First-principles data

Within r2SCAN meta-GGA, a Pt2Pd7(11-20) slab [P-31m] (t_film = 9.5 Å) is found to have a vacuum work function of 5.06 eV.

Within HSEsol, arsenic incorporated on the silicon sublattice in Cu7Si [Fm-3m] (1 of 4 replaced) is found to have a DOS near EF (about ±0.4 eV) of 0.190 states/eV per atom.

Within HSE06 hybrid DFT, a neutral copper interstitial defect in RuGaF6 [R-3] (32-atom supercell, elemental reference states) (remark: doubtful: it includes the strain energy of another functional's geometry) is found to have a formation energy E_f of 2.57 eV.

Within r2SCAN meta-GGA, Y6Ge2BiTe3 [C2/m] is found to have a lattice constant a of 18.91 Å, a b of 4.303 Å and a cell parameter along the c axis of 8.717 Å.

tolovkite (IrSbS) [P213] was studied in MS2 (remark: doubtful), where its effective mass of electrons equals 0.88 m_e.

A neutral fluorine interstitial defect in MgHgZnSe3 [P3m1] (24-atom supercell, elemental reference states) was studied in HSE06 hybrid DFT (remark: doubtful: it includes the strain energy of another functional's geometry), where its formation energy E_f equals -2.22 eV.

Within r2SCAN meta-GGA, Ti5MoCu2 [I4/mmm] is found to have a DOS near EF (about ±0.4 eV) of 1.266 states/eV per atom.

Mg5Zn [R32] was studied in HSE06 hybrid DFT (remark: doubtful), where its DOS near EF (about ±0.4 eV) equals 0.286 states/eV per atom.

a Sc2TiB6(10-10) slab [P6/mmm] (t_film = 13.9 Å) was studied in TM (remark: doubtful: it includes the strain energy of another functional's geometry), where its specific surface energy equals 3.36 J m-2.

Oxygen incorporated on the nitrogen sublattice in Ti6N [P-31m] (1 of 4 replaced) was studied in HSE06 hybrid DFT, where its DOS near EF (about ±0.4 eV) equals 0.460 states/eV per atom.

Within PET-MAD-S 1.6 (machine-learned potential), W3P2N [R32] is found to have a bulk modulus of 266 GPa.

Within mBEEF, HfTi7C4N4 [R3m] is found to have a DOS near EF (about ±0.4 eV) of 0.283 states/eV per atom.

Within TM, hafnium incorporated on the niobium sublattice in NbRhCuIn [F-43m] (1 of 8 replaced) (remark: doubtful: it includes the strain energy of another functional's geometry) is found to have a substitution energy E_sub of -0.79 eV.

Within r2SCAN meta-GGA, tin incorporated on the arsenic sublattice in a sheet of MnAsS4 (1 of 6 replaced) is found to have a DOS near EF (about ±0.4 eV) of 0.165 states/eV per atom, an electron spin polarization in an energy window around EF of -2.49 %, a total spin moment per cell of 13.93 Bohr magnetons and a maximum atom-resolved spin moment of 2.874 Bohr magnetons.

Rb2HgGeSe4 [I-42m] was studied in PET-OMat-S (machine-learned potential), where its bulk modulus equals 17 GPa.

A slab cut parallel to the (100) plane of Rb2CdF2Cl2 (approximately 9 Å thick, indexed in the ordered unit cell, with Cu on the outermost Cd sites) was studied in r2SCAN meta-GGA, where its maximum atom-resolved spin moment equals 0.680 Bohr magnetons.

Within DFT (PBEsol), copper incorporated on the manganese sublattice (next to 2 Co, 4 Fe and 6 Mn) in Mn2FeCo [Pmm2] (1 of 16 replaced) (remark: doubtful) is found to have a lattice constant a of 2.441 Å, a b of 3.890 Å, a cell parameter along the c axis of 4.252 Å, an average distance from the impurity site to the 12 nearest atoms of 2.455 Å and a change in average atomic volume of 0.602 %.

Within r2SCAN meta-GGA, Hf2NbAg [P4/mmm] is found to have a heat of formation of 0.01 eV/atom.

ZrNb2VN4 [Imm2] was studied in DFT (PBEsol) (remark: without LO-TO splitting), where its highest phonon wavenumber at q = 0 (without LO–TO splitting) equals 684 cm⁻¹.

SrPtGe [P213] was studied in r2SCAN+D3(BJ)+SOC, where its DOS near EF (about ±0.4 eV) equals 0.241 states/eV per atom.

Within DFT (PBEsol), germanium incorporated on the boron sublattice in AlBN2 [P3m1] (1 of 9 replaced) is found to have a substitution energy E_sub of 2.53 eV.

A neutral C interstitial in PtCu6 [I4/mmm] (35-atom cell, Pt-rich) was studied in r2SCAN meta-GGA, where its formation energy E_f equals 2.02 eV.

a BaIrNiAs2(100) slab [I-4m2] (t_film = 4.0 Å) was studied in HSE06 hybrid DFT, where its vacuum work function equals 4.41 eV.

Within HSE06 hybrid DFT, chlorine incorporated on the bromine sublattice in H6AlO4Br [C2/c] (1 of 4 replaced) is found to have a lattice constant a of 9.022 Å, a b of 13.55 Å, a cell parameter along the c axis of 5.175 Å, an average distance from the impurity site to the 6 nearest atoms of 2.351 Å and a change in average atomic volume of -1.518 %.

Within sX-LDA, the (010) surface of CsHgFCl2 [P21/m] (9.0 Å film) (remark: doubtful: the cells may differ in a second way, such as a distortion that only some of them made, so their differences needn't come from the stated change) is found to have an EA of 3.40 eV.

SrMn2C2 [I4/mmm] was studied in SevenNet-l3i5 (machine-learned potential), where its lowest zone-center optical phonon frequency (negative if imaginary) equals 80.02 cm⁻¹.

The (100) surface of Mg2CdZn2Te5 [I-4m2] (8.9 Å film) was studied in r2SCAN meta-GGA, where its EA equals 3.37 eV.

CaAlAsO [P63mc] was studied in DFT (PBEsol) (remark: without LO-TO splitting), where its highest phonon wavenumber at q = 0 (without LO–TO splitting) equals 769 cm⁻¹.

Within DFT (PBEsol), a TiV2N(100) slab [P4/nmm] (t_film = 6.0 Å) is found to have a vacuum work function of 3.65 eV.

Within SG4, Ba2RuRhGe2 [P-4m2] is found to have a DOS near EF (about ±0.4 eV) of 0.585 states/eV per atom.

a CaRuCoSi2(100) slab [I-4m2] (t_film = 8.0 Å) was studied in HSEsol, where its DOS near EF (about ±0.2 eV) equals 0.356 states/eV per atom.

Within HSE06 hybrid DFT, a Sr2Ga3(100) slab [Fdd2] (t_film = 15.6 Å) is found to have a DOS near EF (about ±0.2 eV) of 0.432 states/eV per atom.